DFT results

CrCo2Te4 (C2/m, #12) (keeping the CrRh2Te4 lattice) was studied in r2SCAN, where its total magnetic moment per atom equals 0.62 μB per atom.
Within PBEsol, MnCo2Al3 (I4/mmm) is found to have a total magnetic moment per atom of 0.26 μB per atom.